| Crystal | System | Method | Distance between the B and I atoms that become bonded in the reaction [Å] | Mayer bond order for the boron–iodine bond established in the course of the reaction |
|---|---|---|---|---|
| gas-phase TaH$_3$I$_2$···BH$_3$ adduct formed prior to ligand exchange to TaH$_4$I and BH$_2$I | singlet | ωB97X-D3(BJ) | 4.09 | 0.00 |
| intermediate species in the vapor-phase ligand exchange of CuI with BCl$_3$ producing CuCl and BCl$_2$I | singlet, with both the old and the new bonds | ωB97X-D3(BJ) | 2.38 | 0.75 |
| intermediate species in the vapor-phase ligand exchange of MoO$_2$I$_2$ with BCl$_3$ producing MoO$_2$ClI and BCl$_2$I | singlet, with both the old and the new bonds | ωB97X-D3(BJ) | 2.38 | 0.67 |